Calculated properties

At the r²SCAN level, the Al_Y-Hf_Y associate in cubic yttrium oxide (space group No. 206) (charge +1, C1 symmetry, local vibrational mode: the 2nd highest of 2 found about its light atoms, mostly of atoms other than the defect's Al) (remark: its lab check passed, but had no case like this; the structure may be metastable in r2SCAN) shows an isotope shift of the harmonic wavenumber (¹⁸O in place of ¹⁶O at an O 1.82 Å from the defect's Al) of -17.4 cm-1.
At the r²SCAN level, the La_Hf-Hᵢ associate in monoclinic hafnium oxide (charge +1, C1 symmetry, local vibrational mode: the 2nd highest of 2, a bend or wag of H across its bond to O) shows an isotope shift of the harmonic wavenumber (¹⁸O in place of ¹⁶O at an O 0.98 Å from the defect's H) of -3.3 cm-1.
At the r²SCAN level, the B_Ga-V_Ga associate in wurtzite gallium nitride (space group No. 186) (charge -2, C1 symmetry, local vibrational mode: the 2nd highest of 5 found about its light atoms, in a phonon gap) (remark: its lab check passed, but had no case like this; the defect has a further local mode, which wasn't calculated) shows an isotope shift of the harmonic wavenumber (¹⁰B in place of ¹¹B at the defect's B) of 2.8 cm-1.
According to r²SCAN, the C_Al-C_Al associate in alpha-alumina (charge +4, Ci symmetry, local vibrational mode: the 6th highest of 6, mostly of atoms other than the defect's C and C) (remark: its lab check passed, but had no case like this) has an isotope shift of the harmonic wavenumber (¹³C in place of ¹²C at both of the defect's C) of -1.4 cm-1.
At the r²SCAN level, Si on Hf's site next to Si on Hf's site in HfSiO4 (space group I41/amd) (charge +2, C1 symmetry, local vibrational mode: the 3rd highest of 4 found about its light atoms, in a phonon gap) (remark: its lab check passed, but had no case like this; further local modes may be missing) shows an isotope shift of the harmonic wavenumber (³⁰Si in place of ²⁸Si at both of the defect's Si) of -5.4 cm-1.
According to r²SCAN, the N_Se-Ta_W associate in 2H-tungsten diselenide (2H polytype, at the measured lattice, charge 0, Cs symmetry, local vibrational mode: the 3rd highest of 4) has an isotope shift of the harmonic wavenumber (¹⁵N in place of ¹⁴N at the defect's N) of -18.3 cm-1.
According to r²SCAN, the Hᵢ-Hᵢ associate in tetragonal tin monoxide (charge +2, C1 symmetry, local vibrational mode: the 6th highest of 6, a bend or wag of H across its bond to O) (remark: the structure may be metastable in r2SCAN) has an isotope shift of the harmonic wavenumber (¹⁸O in place of ¹⁶O at an O 0.98 Å from the defect's H) of -0.9 cm-1.
According to r²SCAN, the N_O-Hᵢ associate in cuprite (cuprous oxide) (charge 0, Cs symmetry, local vibrational mode: the highest of 5, mainly a stretch of N-H) (remark: the structure may be metastable in r2SCAN) has an isotope shift of the harmonic wavenumber (D in place of the defect's H) of -804.0 cm-1, a harmonic H/D wavenumber ratio (D in place of the defect's H) of 1.369 and an isotope shift of the harmonic wavenumber (¹⁵N in place of ¹⁴N at the defect's N) of -6.4 cm-1.
At the r²SCAN level, the P_Si-Fᵢ associate in zinc-blende Si₀.₅Ge₀.₅ (an ordered alloy, charge 0, Cs symmetry, local vibrational mode: the 5th highest of 7, in a phonon gap) (remark: its lab check passed, but had no case like this) shows an isotope shift of the harmonic wavenumber (³⁰Si in place of ²⁸Si at a Si 1.83 Å from the defect's F) of -1.8 cm-1.
At the r²SCAN level, the C_O-Ti_Hf associate in ordered Hf₀.₅Zr₀.₅O₂ (space group No. 7) (polar orthorhombic phase, Hf and Zr in alternate (001) planes, charge -2, at a 4-fold site of O, C1 symmetry, local vibrational mode: the only one, mainly a stretch of Ti-C) (remark: its lab check passed, but had no case like this) shows an isotope shift of the harmonic wavenumber (¹³C in place of ¹²C at the defect's C) of -26.8 cm-1 and an isotope shift of the harmonic wavenumber (⁴⁶Ti in place of ⁴⁸Ti at a Ti 1.88 Å from the defect's C) of 1.3 cm-1.
At the r²SCAN level, the B_Mg-B_Mg associate in rock-salt magnesium oxide (charge +2, Ci symmetry, local vibrational mode: the 8th highest of 8, shared by the defect's B and B) (remark: its lab check passed, but had no case like this) shows an isotope shift of the harmonic wavenumber (¹⁰B in place of ¹¹B at both of the defect's B) of 21.6 cm-1.
At the r²SCAN level, the Si_In-Zn_Ga associate in CuAu-I ordered In₀.₅Ga₀.₅As (space group No. 115) (In and Ga in alternate (001) planes (the real alloy is mostly random), charge 0, C1 symmetry, local vibrational mode: the 2nd highest of 3) shows an isotope shift of the harmonic wavenumber (³⁰Si in place of ²⁸Si at the defect's Si) of -9.6 cm-1.
At the r²SCAN level, C on S's site next to Re on Mo's site in 2H-MoS2 (space group P63/mmc) (2H polytype, at the measured lattice, charge -1, Cs symmetry, local vibrational mode: the 3rd highest of 3) shows an isotope shift of the harmonic wavenumber (¹³C in place of ¹²C at the defect's C) of -20.6 cm-1.
At the r²SCAN level, the S_O-V_Zn associate in wurtzite zinc oxide (charge -2, Cs symmetry, local vibrational mode: the highest of 4 found about its light atoms, in a phonon gap) (remark: its lab check passed, but had no case like this) shows an isotope shift of the harmonic wavenumber (³⁴S in place of ³²S at the defect's S) of -7.1 cm-1.
According to r²SCAN, the Mg_Ga-O_As associate in ZB gallium arsenide (charge -2, Cs symmetry, local vibrational mode: the 3rd highest of 3) has an isotope shift of the harmonic wavenumber (¹⁸O in place of ¹⁶O at the defect's O) of -1.7 cm-1 and an isotope shift of the harmonic wavenumber (²⁶Mg in place of ²⁴Mg at the defect's Mg) of -5.4 cm-1.
According to r²SCAN, the Ge_C-Cᵢ associate in diamond (carbon) (charge +1, C1 but nearly Cs symmetry, local vibrational mode: the 2nd highest of 3 found about its light atoms) has an isotope shift of the harmonic wavenumber (¹³C in place of ¹²C at the defect's C) of -30.2 cm-1 and an isotope shift of the harmonic wavenumber (¹³C in place of ¹²C at a C 1.35 Å from the defect's C) of -18.0 cm-1.